Computed values

r2SCAN+rVV10 predicts that Cr replacing W (Cr_{W}) in WMo2VTe8 (P-6m2) (1 out of 4) has a substitution energy of 0.10 eV.